Simulation summary

Task: estimate the r²SCAN ΔSCF on r²SCAN+rVV10 geometries result for an N atom (bonded to 2 C and Ta, and to Ti of the surface; one of 3 alike) of intact adsorbed Ta(NMe2)5 on pristine TiN (100) facet (at a coverage of 0.86/nm²) (remark: not checked against measurements).
Answer: core-level N 1s binding-energy shift (relative to N bonded to 2 C and Ta in gaseous Ta(NMe2)5, a mean over 5 such atoms, after adding the adsorbate-free surface's work function) -1.24 eV, initial-state part of the N 1s shift (relative to N bonded to 2 C and Ta in gaseous Ta(NMe2)5, a mean over 5 such atoms, after adding the adsorbate-free surface's work function) 0.59 eV and final-state (screening) part of the N 1s shift (relative to N bonded to 2 C and Ta in gaseous Ta(NMe2)5, a mean over 5 such atoms, after adding the adsorbate-free surface's work function) -1.83 eV

Q: What does BEEF-vdW on rev-vdW-DF2 geometries give for an ordered monolayer of the thiol C12H26S (R-SH → RS* + ½ H2, R = dodecyl) on adsorbate-free TiC(100) (2-molecule cell, 4.29 molecules/nm²) (remark: this kind of calculation missed its lab check; such changes were mostly too negative)?
A: The work function change upon coating is -0.69 eV.